r2SCAN meta-GGA run on InGaZnO4 (amorphous, low density, 5.24 g/cm³), O atom (bonded to 2 Ga and 1 Zn; 2.81 Å from the defect) at interstitial H (charge +1; as a hydroxyl; nearest metals In at 2.6 Å, Zn at 2.6 Å, Ga at 2.7 Å, In at 2.8 Å and Zn at 2.8 Å) (remark: such values missed their lab check; a learned potential made the glass; the sign means little, as η is near 1) finished: ¹⁷O QCC (C_Q) = -3.91 MHz, ηQ = 0.97
r2SCAN meta-GGA run on amorphous indium zinc oxide with an atomic In:Zn ratio of 1:1, O atom (bonded to 1 In and 3 Zn; 3.66 Å from the defect) at interstitial H (charge -1; as a hydroxyl; nearest metals Zn at 2.2 Å, Zn at 2.4 Å, In at 2.6 Å, In at 2.6 Å and In at 2.7 Å) (remark: such values missed their lab check; a learned potential made the glass; metals trap two of the electrons, and in HSE06 such forms are almost never as stable as charge +1; includes a lasting rearrangement of the glass) finished: ¹⁷O QCC (C_Q) = -2.39 MHz, ηQ = 0.86
r2SCAN meta-GGA run on amorphous InGaZnO_x (In/Ga/Zn molar ratio 2/1/1), O atom (bonded to 1 In, 1 Ga and 2 Zn; 2.70 Å from the defect) at interstitial H (charge -1; as a hydroxyl; nearest metals Ga at 2.3 Å, Ga at 2.4 Å, Zn at 2.6 Å, Zn at 2.6 Å and Zn at 2.6 Å) (remark: such values missed their lab check; a learned potential made the glass; it may ionize in a larger cell; metals trap two of the electrons, and in HSE06 such forms are almost never as stable as charge +1; the sign means little, as η is near 1) finished: ¹⁷O QCC (C_Q) = 3.81 MHz, ηQ = 0.95
HSE06 on r2SCAN geometries run on amorphous InGaZnO_x (In/Ga/Zn molar ratio 1/2/1), O atom (bonded to 2 In, 1 Ga and 1 Zn; to 1 In, 1 Ga and 1 Zn without the defect; 2.42 Å from the defect) at an O vacancy holding one H (charge +1; as H on metal; the missing O was bonded to 1 In, 2 Ga and 1 Zn; nearest metals Zn at 1.9 Å, In at 2.0 Å, Ga at 2.4 Å, Ga at 2.9 Å and Ga at 3.2 Å) (remark: such values missed their lab check; a learned potential made the glass; includes a lasting rearrangement of the glass) finished: ¹⁷O QCC (C_Q) = -2.71 MHz
r2SCAN meta-GGA run on amorphous In-Ga-Zn oxide (In:Ga:Zn = 2:2:1), O atom (bonded to 2 In and 1 Ga; 3.17 Å from the defect) at interstitial H (charge +1; as a hydroxyl; nearest metals Zn at 2.4 Å, Zn at 2.6 Å, In at 2.7 Å, In at 2.7 Å and In at 2.8 Å) (remark: such values missed their lab check; a learned potential made the glass) finished: ¹⁷O QCC (C_Q) = 4.45 MHz, ηQ = 0.81
HSE06 on r2SCAN geometries run on amorphous InGaZnO_x (In/Ga/Zn molar ratio 4/2/3), O atom (bonded to 1 In, 1 Ga and 2 Zn; 3.63 Å from the defect) at an O vacancy (charge +2; the missing O was bonded to 1 In, 2 Ga and 1 Zn; nearest metals In at 2.2 Å, Ga at 2.2 Å, Ga at 2.4 Å, Zn at 3.1 Å and Ga at 3.2 Å) (remark: such values missed their lab check; a learned potential made the glass; the structure isn't a minimum in HSE06) finished: ¹⁷O QCC (C_Q) = 2.04 MHz
LAK on r2SCAN geometries run on amorphous InGaZnO_x (In/Ga/Zn molar ratio 3/1/1), O atom (bonded to 1 In and 3 Zn; 3.84 Å from the defect) at interstitial H (charge -1; as a hydroxyl; nearest metals Zn at 2.3 Å, Zn at 2.5 Å, In at 2.5 Å, In at 2.8 Å and Ga at 3.0 Å) (remark: such values missed their lab check; a learned potential made the glass; metals trap two of the electrons, and in HSE06 such forms are almost never as stable as charge +1; includes a lasting rearrangement of the glass) finished: ¹⁷O QCC (C_Q) = 3.08 MHz
LAK on r2SCAN geometries run on amorphous InGaZnO_x (In/Ga/Zn molar ratio 5/1/6), O atom (bonded to 2 In and 2 Zn; 3.42 Å from the defect) at an O vacancy holding one H (charge -1; as H on metal; the missing O was bonded to 2 In and 2 Zn; nearest metals In at 1.6 Å, In at 1.9 Å, In at 2.5 Å, Zn at 2.5 Å and Zn at 2.8 Å) (remark: such values missed their lab check; a learned potential made the glass; it may ionize in a larger cell; metals trap two of the electrons, and in HSE06 such forms are almost never as stable as charge +1; includes a lasting rearrangement of the glass) finished: ¹⁷O QCC (C_Q) = 3.58 MHz
r2SCAN meta-GGA run on amorphous In-Ga-Zn oxide (In:Ga:Zn = 2:1:2), O atom (bonded to 2 In and 1 Zn; 3.84 Å from the defect) at an O vacancy holding one H (charge -1; as H on metal; the missing O was bonded to 2 In and 2 Zn; nearest metals In at 2.2 Å, In at 2.2 Å, Zn at 2.5 Å, Zn at 2.9 Å and Zn at 3.0 Å) (remark: such values missed their lab check; a learned potential made the glass; it may ionize in a larger cell; metals trap two of the electrons, and in HSE06 such forms are almost never as stable as charge +1; includes a lasting rearrangement of the glass) finished: ¹⁷O QCC (C_Q) = 3.47 MHz, ηQ = 0.85
r2SCAN meta-GGA run on amorphous In2O3, O atom (bonded to 3 In; 2.70 Å from the defect) at interstitial H (charge +1; as a hydroxyl; nearest metals In at 2.6 Å, In at 2.6 Å, In at 2.9 Å, In at 3.0 Å and In at 3.2 Å) (remark: such values missed their lab check; a learned potential made the glass) finished: ¹⁷O QCC (C_Q) = 4.39 MHz, ηQ = 0.40
r2SCAN meta-GGA run on amorphous In-Ga-Zn oxide (In:Ga:Zn = 3:1:2), O atom (neighbours Zn at 1.89 Å (which has 4 O), Zn at 1.91 Å (5 O), In at 2.10 Å (6 O); 3.59 Å from the defect) at an O vacancy holding one H (charge -1; as H on metal; the missing O was bonded to 3 In and 1 Zn; nearest metals In at 1.7 Å, In at 2.1 Å, In at 2.5 Å, In at 2.7 Å and Zn at 3.7 Å) (remark: such values missed their lab check; a learned potential made the glass; it may ionize in a larger cell; metals trap two of the electrons, and in HSE06 such forms are almost never as stable as charge +1) finished: ¹⁷O QCC (C_Q) = 3.54 MHz, ηQ = 0.51
r2SCAN with semicore states run on am-Ga2O3, O atom (bonded to 4 Ga at 1.89 to 2.22 Å), defect-free quenched configuration #3 (remark: such values missed their lab check; a learned potential made the glass) finished: ¹⁷O QCC (C_Q) = -2.45 MHz
r2SCAN meta-GGA run on amorphous InGaZnO_x (In/Ga/Zn molar ratio 10/1/1), O atom (bonded to 4 In; 3.56 Å from the defect) at interstitial H (charge -1; as H on metal; nearest metals In at 1.9 Å, In at 2.3 Å, In at 2.9 Å, Ga at 3.1 Å and Ga at 3.4 Å) (remark: such values missed their lab check; a learned potential made the glass; usually not the lowest form at this charge) finished: ¹⁷O QCC (C_Q) = 1.77 MHz, ηQ = 0.41
r2SCAN with semicore states run on amorphous InGaZnO_x (In/Ga/Zn molar ratio 1/1/2), O atom (bonded to 2 Ga and 1 Zn at 1.84 to 1.92 Å), defect-free quenched configuration #2 (remark: such values missed their lab check; a learned potential made the glass) finished: ¹⁷O QCC (C_Q) = 3.67 MHz
LAK on r2SCAN geometries run on amorphous InGaZnO_x (In/Ga/Zn molar ratio 1/1/4), O atom (bonded to 1 In, 1 Ga and 1 Zn; 2.56 Å from the defect) at an O vacancy holding two H (charge 0; as two H on metals; the missing O was bonded to 1 In and 3 Zn; nearest metals Zn at 1.9 Å, Zn at 2.1 Å, Zn at 2.3 Å, In at 2.6 Å and Zn at 3.1 Å) (remark: such values missed their lab check; a learned potential made the glass) finished: ¹⁷O QCC (C_Q) = 2.43 MHz
HSE06 on r2SCAN geometries run on amorphous gallium zinc oxide with an atomic Ga:Zn ratio of 1:5, O atom (bonded to 3 Zn; 3.25 Å from the defect) at interstitial H (charge -1; as H on metal; nearest metals Zn at 1.6 Å, Zn at 1.7 Å, Zn at 2.2 Å, Zn at 2.8 Å and Zn at 3.2 Å) (remark: such values missed their lab check; a learned potential made the glass; usually not the lowest form at this charge; includes a lasting rearrangement of the glass) finished: ¹⁷O QCC (C_Q) = 3.10 MHz